First-principles data

r2SCAN+D4 predicts that AgAl6 (space group I4/mmm) has an average DOS within approximately ±0.2 eV of the Fermi level of 0.324 states/eV per atom. vdW-DF2 predicts that a neutral Pt_Ga center (10-fold site) in BaPt2CuGa4 (space group R-3m) (32-site supercell) has an average DOS within approximately ±0.4 eV of the Fermi level of 0.402 states/eV per atom. optB88-vdW predicts that a sheet of AsS2 (space group C2) (3 layers) has a conduction band minimum below the vacuum level of 3.85 eV. HSE12 gives the (11-20) surface of CaYRh4Sn2 (space group P-6m2) (8.9 Å film) (remark: doubtful: it includes the strain energy of another functional's geometry) a surface energy of 1.33 J m-2. DFT (PBEsol) predicts that a neutral Sb_Se center in CrSbSe (space group P213) (24-site supercell) (remark: doubtful: the moment doesn't fit the electron count, so bands are partly filled on this k-mesh) has a calculated widest DOS gap near the Fermi level E_F of 0.353 eV and a calculated energy separation between the highest filled and lowest empty states of 0.000 eV. DFT-LDA predicts that the BaPdGe2 (10-10) surface (space group R-3m) (12.4 Å thin film) has a calculated E_g of 0.00 eV. r2SCAN meta-GGA gives a neutral Rb_i center in Rb2CaZn2S4 (space group C2/m) (36-atom cell, chemical potentials of the pure elements) (remark: doubtful) a defect formation energy of 2.43 eV. OFR2 gives Y3CuSnSeS6 (space group P1) (mid pair) (remark: doubtful: it includes the strain energy of another functional's geometry) a pair interaction energy (negative = attractive) of -0.042 eV. rVV10 gives a nanosheet of MnC2O6 (space group R-3) (number of layers: 1) a hole effective mass m_h* harmonically averaged over directions of 1.395 mₑ and a highest spin moment of any atom of 2.572 Bohr magnetons. rev-vdW-DF2 gives Au substituting for Ag in Ba3MgAg2 (space group P4/mmm) (1 in 8) an average DOS within approximately ±0.4 eV of the Fermi level of 0.905 states/eV per atom. r2SCAN meta-GGA predicts that a Ti_Zr center in Zr3Mo3N4 (space group R32) (1 out of 12) has a lattice parameter a of 5.281 Å, a c-axis lattice parameter of 15.64 Å, a ⟨d_NN⟩ (dopant site, 4-fold coordination) of 2.187 Å and a relative change in mean atomic volume of -0.921 %. WC predicts that a neutral Nb_i center in TaNbO5 (space group P2/m) (28-site supercell) (remark: doubtful: the moment doesn't fit the electron count, so bands are partly filled on this k-mesh) has a total magnetic moment per cell of 0.786 Bohr magnetons and a highest spin moment of any atom of 0.453 Bohr magnetons. SCAN+rVV10 predicts that the Ti2TaMo2 (0001) surface (space group R-3m) (4.6 Å thin film) has a surface energy of 2.55 J m-2. HSE06 hybrid DFT predicts that the AgCu9 (100) surface (space group C2/m) (16.2 Å thin film) has an E_vac − E_F of 4.09 eV. EAM (force field) predicts that the Fe4CoPt3 (100) surface (space group I4/mmm) (5.6 Å thin film) has a surface energy of 2.51 J m-2. HSE06 hybrid DFT gives a neutral N-on-C antisite in Hf2ZrC2N (space group P-3m1) (24-atom cell, from the pure elements) (remark: doubtful: it includes the strain energy of another functional's geometry) a defect formation energy of -1.61 eV.